crystal; space group; functional; resistivity times mean free path along worst axis [×10⁻¹⁶ Ω m²]
C2NS3Zr6; No. 12; DFT (r2SCAN); 83.3